First-principles data

Formula; Space group; Method; Result
O6RaSnTe; P312, No. 149; r2SCAN + spin-orbit coupling; "spin splitting ΔEVB 110 meV; energy separation of the spin-split conduction bands 0.00 meV"
Bi2O6Te; Cmce, No. 64; r2SCAN + spin-orbit coupling; "spin splitting ΔEVB 0.00 meV; valence-band linear Rashba/Dresselhaus spin-splitting coefficient 0.00 eV Å; energy separation of the spin-split conduction bands 0.00 meV; spin-splitting coefficient α for conduction electrons 0.00 eV Å"
CsTl2InCl6; R-3; r2SCAN + spin-orbit coupling; "spin splitting ΔEVB 0.00 meV; valence-band linear Rashba/Dresselhaus spin-splitting coefficient 0.00 eV Å; energy separation of the spin-split conduction bands 0.00 meV; spin-splitting coefficient α for conduction electrons 0.00 eV Å"
F3K3Mo2O6; P6_3/mmc, No. 194; r2SCAN + spin-orbit coupling; "spin splitting ΔEVB 0.00 meV; valence-band linear Rashba/Dresselhaus spin-splitting coefficient 0.00 eV Å; energy separation of the spin-split conduction bands 0.00 meV; spin-splitting coefficient α for conduction electrons 0.00 eV Å"
PS4SrTl; Pnma, No. 62; r2SCAN + spin-orbit coupling; "spin splitting ΔEVB 0.00 meV; valence-band linear Rashba/Dresselhaus spin-splitting coefficient 0.00 eV Å; energy separation of the spin-split conduction bands 0.00 meV; spin-splitting coefficient α for conduction electrons 0.00 eV Å"
AgCl6K2La; P2_1/c, No. 14; r2SCAN + spin-orbit coupling; "spin splitting ΔEVB 0.00 meV; valence-band linear Rashba/Dresselhaus spin-splitting coefficient 0.00 eV Å; energy separation of the spin-split conduction bands 0.00 meV; spin-splitting coefficient α for conduction electrons 0.00 eV Å"
BeF5Tl3; I4/mcm, No. 140; r2SCAN + spin-orbit coupling; "spin splitting ΔEVB 0.00 meV; valence-band linear Rashba/Dresselhaus spin-splitting coefficient 0.00 eV Å; energy separation of the spin-split conduction bands 0.00 meV; spin-splitting coefficient α for conduction electrons 0.00 eV Å"
Sr2RhH5; I4mm; r2SCAN + spin-orbit coupling; "spin splitting ΔEVB 5 meV; energy separation of the spin-split conduction bands 0.00 meV; spin-splitting coefficient α for conduction electrons 0.07 eV Å"
ordered Rb0.4Na0.6Br; C2/m, No. 12; r2SCAN + spin-orbit coupling; "spin splitting ΔEVB 0.00 meV; valence-band linear Rashba/Dresselhaus spin-splitting coefficient 0.00 eV Å; energy separation of the spin-split conduction bands 0.00 meV; spin-splitting coefficient α for conduction electrons 0.00 eV Å"
RbBeScTe3; Cmcm; r2SCAN + spin-orbit coupling; "spin splitting ΔEVB 0.00 meV; valence-band linear Rashba/Dresselhaus spin-splitting coefficient 0.00 eV Å; energy separation of the spin-split conduction bands 0.00 meV; spin-splitting coefficient α for conduction electrons 0.00 eV Å"
TlScSnS3; Cmcm; r2SCAN + spin-orbit coupling; "spin splitting ΔEVB 0.00 meV; valence-band linear Rashba/Dresselhaus spin-splitting coefficient 0.00 eV Å; energy separation of the spin-split conduction bands 0.00 meV; spin-splitting coefficient α for conduction electrons 0.00 eV Å"
AlH6O6P3; C2/c, No. 15; r2SCAN + spin-orbit coupling; "spin splitting ΔEVB 0.00 meV; valence-band linear Rashba/Dresselhaus spin-splitting coefficient 0.00 eV Å; energy separation of the spin-split conduction bands 0.00 meV; spin-splitting coefficient α for conduction electrons 0.00 eV Å"